In2Ga2PSb3 in Amm2 was studied in vdW-DF-cx, where its ΔH_mix relative to Ga₄PSb₃ (Amm2) and In₄PSb₃ (Amm2) equals 14.14 meV per atom.